First-principles data

According to GLLB-SC, K2MgSn (Cmcm, #63) has a calculated band gap in GLLB-SC of 0.93 eV.